{"compound": "Cu₂GaSe₃ (copper gallium selenide)", "space_group": "Imm2", "method": "r²SCAN", "nearest-neighbour Cu–Se distance [Å]": 2.37, "nearest-neighbour Ga–Se distance [Å]": 2.41}
{"compound": "Ni₈GaSi₂ (nickel gallium silicide)", "space_group": "C2/m", "method": "r²SCAN", "nearest-neighbour Ni–Si distance [Å]": 2.25, "nearest-neighbour Ni–Ga distance [Å]": 2.37}
{"compound": "KBi₃O₄Br₂", "space_group": "Amm2", "method": "r²SCAN", "nearest-neighbour Bi–O distance [Å]": 2.20, "nearest-neighbour K–O distance [Å]": 2.69, "nearest-neighbour K–Br distance [Å]": 3.28}
{"compound": "Cr-Fe-Rh compound CrFe₄Rh₅", "space_group": "P4/mmm", "method": "r²SCAN", "nearest-neighbour Fe–Rh distance [Å]": 2.57, "nearest-neighbour Cr–Rh distance [Å]": 2.63}
{"compound": "Sc3IrZn8", "space_group": "R3m", "method": "r²SCAN", "nearest-neighbour spacing d(Zn–Zn) [Å]": 2.51, "nearest-neighbour Sc–Ir distance [Å]": 2.76, "nearest-neighbour Sc–Zn distance [Å]": 2.87}
{"compound": "Ir-Pt-Zn compound Ir₂PtZn₄", "space_group": "Cmmm", "method": "r²SCAN", "nearest-neighbour spacing d(Zn–Zn) [Å]": 2.55, "nearest-neighbour Ir–Zn distance [Å]": 2.58, "nearest-neighbour Pt–Zn distance [Å]": 2.58}
{"compound": "La3YBi2", "space_group": "P-4m2", "method": "r2SCAN+rVV10", "nearest-neighbour La–Y distance [Å]": 3.32, "nearest-neighbour La–Bi distance [Å]": 3.41}
{"compound": "Ba₂NdCu₂NbO₈", "space_group": "P4/mmm", "method": "r2SCAN+U", "nearest-neighbour Nb–O distance [Å]": 1.96, "nearest-neighbour Cu–O distance [Å]": 1.99, "nearest-neighbour Nd–O distance [Å]": 2.50, "nearest-neighbour Ba–O distance [Å]": 2.83}
{"compound": "Fe₂CoRuP₂ (iron cobalt ruthenium phosphide)", "space_group": "Pmc2₁", "method": "r²SCAN", "nearest-neighbour Fe–P distance [Å]": 2.16, "nearest-neighbour Co–P distance [Å]": 2.19, "nearest-neighbour Ru–P distance [Å]": 2.32}
{"compound": "Sr₂Ge₃O₈", "space_group": "C2/m", "method": "r²SCAN", "nearest-neighbour Ge–O distance [Å]": 1.86, "nearest-neighbour Sr–O distance [Å]": 2.40}
{"compound": "Rb2NdBiS4", "space_group": "P2/m", "method": "r2SCAN+rVV10", "nearest-neighbour Bi–S distance [Å]": 2.85, "nearest-neighbour Nd–S distance [Å]": 2.86, "nearest-neighbour Rb–S distance [Å]": 3.31}
{"compound": "C₁₈H₁₀F₈N₂O₂", "space_group": "C2/c", "method": "r2SCAN+rVV10", "nearest-neighbour C–H distance [Å]": 1.09, "nearest-neighbour C–O distance [Å]": 1.23, "nearest-neighbour C–F distance [Å]": 1.33, "nearest-neighbour C–N distance [Å]": 1.35, "nearest-neighbour spacing d(C–C) [Å]": 1.38}